Simulation summary

1. Sc$_3$GaN$_4$ (space group P2$_1$/m): rev-vdW-DF2 calculated smallest valence-to-conduction band gap at the same k-point 0.559 eV